First-principles data

formula	symmetry	method	result
Y2Fe2C3	No. 12	DFT (r2SCAN)	average Bader charge of Y 1.73 e; average Bader charge of Fe 0.53 e; average Bader charge of C -1.50 e
HfTa2Rh5	No. 55	DFT (r2SCAN)	unscreened free-carrier plasma energy ħω_p 2.61 eV; smallest principal Drude plasma energy ħω_p 2.23 eV; energy of the lowest plasmon mode 22.41 eV; solar absorptivity of the opaque material 43 %; daylight transmission at 10 nm thickness 17 %; width of the hyperbolic region 0.00 eV
Fe4Pt5Al	No. 123	DFT (r2SCAN)	C11 389 GPa; C12 93.2 GPa; C13 163 GPa; C33 313 GPa; C44 101 GPa; C66 57.2 GPa
HoMnTeO6	No. 15	r²SCAN+U shifted to the HSE06 gap	refractive index at 589 nm at 29° to the c axis 1.88; refractive index for 589 nm light polarised at an angle of 30° to the a-axis 1.99; RI at 589 nm (along b) 2.06
EuIr2B2	No. 70	r²SCAN+U	avg. spin mag. moment per Eu (own + induced) 7.02 Bohr magnetons
Na3Li2AlF9	No. 164	hybrid DFT (HSE06)	computed energy gap for one spin direction 9.27 eV
MoMn2SnN	P4/mmm	DFT (r2SCAN)	total magnetic moment per atom 0.00 Bohr magnetons per atom
Na2Pd3In	No. 166	DFT (r2SCAN)	bare plasma frequency ωpl 4.76 eV; RMS Fermi velocity 6.93 ×10⁵ m/s; electrical resistivity times electron MFP 16.1 ×10⁻¹⁶ Ω m²; ħω_p,min 4.14 eV; plasma frequency along the direction where it is highest 5.80 eV; resistivity × MFP along the best axis 12.3 ×10⁻¹⁶ Ω m²